Calculated properties

Q: What does WC give for SnSrLi₂Te₂Se₂ in No. 42 (remark: doubtful: it includes the strain energy of another functional's geometry)?
A: The energy of mixing ΔE_mix (reference states: Li₂SrSnSe₄ and Li₂SrSnTe₄, both in space group I-42m) is 12.90 meV/atom.